Computed values

Q: What does r²SCAN+rVV10 give for AlMeCl2 adsorbed on bare RuAl(110) (molecularly adsorbed at 1.00 per nm²) (remark: at best metastable, as a reacted form is lower in r2SCAN+rVV10)?
A: The shortest bond from adsorbate Al to surface Al is 2.73 Å, the shortest bond from adsorbate Al to surface Ru is 2.68 Å, the shortest bond from adsorbate Cl to surface Ru is 2.55 Å, the largest change in Al-Cl bond length on adsorption is 0.132 Å, the largest change in Al-C bond length on adsorption is 0.030 Å and the largest change in C-H bond length on adsorption is 0.004 Å.

Task: estimate the rev-vdW-DF2 result for Al(N(CH3)2)(CH3) adsorbed on Al/Sc-terminated Al3Sc(111).
Answer: shortest bond from adsorbate Al to surface Al 2.66 Å, shortest bond from adsorbate Al to surface Sc 2.87 Å, shortest bond from adsorbate N to surface Sc 2.32 Å, Al-C bond length within the adsorbate 1.97 Å, Al-N bond length within the adsorbate 1.92 Å and C-N bond length within the adsorbate 1.48 Å

Q: What does rev-vdW-DF2 give for AlBrI3 adsorbed on Al-terminated γ-TiAl(110)?
A: The shortest bond from adsorbate Al to surface Al is 2.73 Å, the shortest bond from adsorbate Al to surface Ti is 2.86 Å, the shortest bond from adsorbate Br to surface Al is 2.77 Å, the shortest bond from adsorbate I to surface Al is 2.84 Å, the shortest bond from adsorbate I to surface Ti is 3.15 Å and the Al-Br bond length within the adsorbate is 2.44 Å.

Q: What does rev-vdW-DF2 give for Al(acac)I adsorbed on Al-terminated θ-CuAl2(001) (acac: acetylacetonate) (remark: the surface itself rearranges)?
A: The shortest bond from adsorbate Al to surface Al is 2.57 Å, the shortest bond from adsorbate O to surface Al is 1.84 Å, the shortest bond from adsorbate C to surface Al is 2.10 Å, the longest C-C bond length within the adsorbate is 1.52 Å, the longest Al-O bond length within the adsorbate is 1.89 Å and the longest C-O bond length within the adsorbate is 1.52 Å.

Task: estimate the rev-vdW-DF2 result for AlCl3 on Al/Ni-terminated NiAl(110) at an initial Al adatom coverage of 12.8 × 10¹⁴ cm⁻² (surface cell area 0.94 nm²).
Answer: shortest bond from adsorbate Al to surface Al 2.59 Å, shortest bond from adsorbate Cl to surface Al 2.39 Å and longest Al-Cl bond length within the adsorbate 2.29 Å

Q: What does rev-vdW-DF2 give for AlH(CH3) adsorbed on the Al-terminated Al3Ta(110) surface?
A: The shortest bond from adsorbate Al to surface Al is 2.63 Å, the shortest bond from adsorbate Al to surface Ta is 2.69 Å, the shortest bond from adsorbate H to surface Al is 1.74 Å, the Al-C bond length within the adsorbate is 1.97 Å, the C-H bond length within the adsorbate is 1.10 Å and the Al-H bond length within the adsorbate is 1.80 Å.

Q: What does rev-vdW-DF2 give for Al(CH3CH(CH2)CH3)2(CH3CH(CH3)O) adsorbed on Al-terminated Al3Ti(110) (remark: some starts fell apart, so it may be short-lived)?
A: The shortest bond from adsorbate Al to surface Al is 2.99 Å, the shortest bond from adsorbate Al to surface Ti is 3.19 Å, the shortest bond from adsorbate O to surface Al is 1.86 Å, the Al-C bond length within the adsorbate is 2.02 Å, the longest C-C bond length within the adsorbate is 1.54 Å and the Al-O bond length within the adsorbate is 1.90 Å.